Calculated properties

With ωB97M-V//ωB97X-D3(BJ), we obtain for the gas-phase dissociation IrCp(CO)(thf) → IrCp(CO) + THF (thf: tetrahydrofuran) (remark: not checked against measurements; a ground state's spin is unsure) a bond cleavage energy at 0 K of 1.16 eV.
With ωB97M-V//ωB97X-D3(BJ), we obtain for the gas-phase dissociation Co(CO)(NO)(thf) → Co(CO)(NO) + THF (thf: tetrahydrofuran) (remark: not checked against measurements; spin-contaminated) a bond cleavage energy at 0 K of 1.03 eV.
With ωB97M-V//ωB97X-D3(BJ), we obtain for the gas-phase dissociation NbO(OH)(OiPr)2 → Nb(OH)(OiPr)2 + O (remark: not checked against measurements; a ground state's spin is unsure) a bond cleavage energy at 0 K of 7.58 eV.
With B2GP-PLYP-D3(BJ)//ωB97X-D3(BJ), we obtain for loss of the hfac ligand from gas-phase Mg(OH)(hfac) to give Mg(OH) (hfac: hexafluoroacetylacetonato) (remark: not checked against measurements) a bond cleavage energy at 0 K of 5.53 eV.
With B2GP-PLYP-D3(BJ)//ωB97X-D3(BJ), we obtain for the gas-phase dissociation MoO2(NH2)(iPr-amd) → MoO2(iPr-amd) + NH2 (iPr-amd: N,N'-diisopropylacetamidinato) (remark: not checked against measurements) a bond cleavage energy at 0 K of 2.94 eV.
Calculations on the gas-phase dissociation SeCl(NEt2) → Se(NEt2) + Cl with B2GP-PLYP-D3(BJ)//ωB97X-D3(BJ) (remark: not checked against measurements) yield a bond cleavage energy at 0 K of 2.46 eV.